DFT results

GaSbTe₃ (P2₁/m)
functional: r2SCAN and r2SCAN+rVV10
highest polar longitudinal frequency: 242 cm-1